{"formula": "Ga6N5P", "sg": "P3m1", "xc": "PET-OMAD-S (machine-learned potential)", "C44 [GPa]": 73.97}
{"formula": "In2AsSb", "sg": "P-4m2", "xc": "PBEsol", "remark": "doubtful", "C44 [GPa]": 28.40, "Poisson's ratio (Voigt–Reuss–Hill average)": 0.311, "H_V (empirical estimate) [GPa]": 3.143, "polycrystalline longitudinal elastic wave velocity v_l [km/s]": 3.670, "shear sound speed (polycrystalline) [km/s]": 1.921, "elastic Debye temperature θ_D [K]": 202.8}